Calculated properties

Crystal, Space group, Theory, E(VB) − E(VB−1) [eV]
CsCdGaF6, Imma, r2SCAN, 0.44
Ti4OTe9I4, C2/c, r2SCAN+rVV10, 0.00
Ba3Al2S6, C2/c, r2SCAN+rVV10, 0.11
Cs2GeOSeS, C2/m, r2SCAN+rVV10, 0.03